DFT results

Calculations on tetragonal Ti<sub>2</sub>TaBi (110) in P4/mmm (7.4 Å film) with r2SCAN meta-GGA yield a surface energy of 1.32 J/m2.
With DFT (PBEsol), we obtain for a neutral vacancy on the In sublattice (11-fold site) in rhombohedral MgIn<sub>8</sub>Bi<sub>6</sub> in R-3 (30-atom cell) a density of states within about 0.4 eV of the Fermi level of 0.405 states/eV per atom.
With PET-OMAD-S (machine-learned potential), we obtain for Nb6TaMo in Cmcm a shear modulus (Hill average) of 29.45 GPa, a Young's modulus (Hill average) of 83.31 GPa, a highest zone-centre vibration of the computed cell of 226.2 cm⁻¹, an energy of mixing from Nb3Mo and Nb3Ta in the I4/mmm structure of -0.237 meV/atom, a Poisson's ratio (Hill average) of 0.414 and a longitudinal speed of sound in a polycrystal of 4.480 km/s.
Calculations on Zn at the In position in hexagonal V<sub>4</sub>InC<sub>2</sub>Sb in P-6m2 (1 in 4) with DFT (PBEsol) yield a substitution energy of 0.14 eV.
Calculations on orthorhombic CsRbKCdF<sub>5</sub> in Imm2 with SOGGA yield a mean electron effective mass of 0.51 m_e.
Calculations on monoclinic CsInBr<sub>2</sub> (001) in C2/c (13.3 Å film) with DFT (PBEsol) yield a mean distance to the nearest neighbour of 3.082 Å, a distance between the film's outermost nuclei of 10.22 Å and a shortest distance between two atoms of 2.889 Å.
Calculations on triclinic In<sub>7</sub>GaPAs<sub>7</sub> in P1 with HSE06 hybrid DFT yield a calculated widest gap near the Fermi level of 0.542 eV and a calculated gap between filled and empty levels of 0.542 eV.
With BEEF-vdW, we obtain for the (100) surface of Cs2IrClBr5 in I4mm (14.7 Å film) (remark: doubtful: it includes the strain energy of another functional's geometry) a surface energy of 0.17 J/m2.
With HSE06 hybrid DFT, we obtain for monoclinic Cd<sub>3</sub>Zn<sub>2</sub>S<sub>3</sub>Te<sub>2</sub> (010) in Cm (8.3 Å film) a mean distance to the nearest neighbour of 2.446 Å, a distance between the film's outermost nuclei of 7.279 Å and a shortest distance between two atoms of 2.273 Å.
With PET-OMAD-S (machine-learned potential), we obtain for a neutral Bi interstitial in Ca2Zn2Bi3 in P-1 (28-atom cell, from the pure elements) a formation energy of 0.95 eV.
With DFT-LDA, we obtain for a neutral vacancy on the Ge sublattice (site 5 of 5) in tetragonal Ge<sub>4</sub>Si<sub>3</sub> in I-4m2 (70-atom cell, Si-rich) (remark: doubtful: it includes the strain energy of another functional's geometry) a formation energy of 2.77 eV.
Calculations on the (110) surface of Mn2IrAl in F-43m (6.2 Å film) with HSE06 hybrid DFT yield a work function of 4.59 eV.